When Fe7Ti3O15 (space group #9) is calculated with r2SCAN+U, the calculated Eg^dir is 0.87 eV.
When a (001)-oriented HfTi3N surface (space group #12) is calculated with r²SCAN, the surface energy γ is 2.09 J m⁻².
When Ti2FeRu4RhB2 (space group #127) is calculated with r²SCAN, the bulk modulus K is 257 GPa.
We ran r²SCAN on Ru5Pt (space group #65) and found that its bulk modulus K is 324 GPa.
When ordered Ba0.9375Ca0.0625Zr0.25Ti0.75O3 (space group #160) is calculated with HSE, the calculated band-gap energy is 4.27 eV.
When a (101)-oriented Ga2AsSe surface (space group #123) is calculated with r²SCAN, the work function Φ is 4.60 eV.
We ran the study of doping limits (r2SCAN, against HSE06's band edges) on In2Ga4O9 (space group #165) and found that its n-type pinning energy below the CBM is -0.87 eV, its p-type Fermi level limit above Ev is 1.29 eV and its minimum of the electron and hole doping limits is -0.87 eV.
We ran r²SCAN on an interstitial arsenic atom (As_i) in linnaeite (Co3S4) (remark: with one Co atom pushed out of its site, may include the filling of a band, with the framework broken) and found that its binding energy of an extra arsenic atom to the host lattice is -2.29 eV.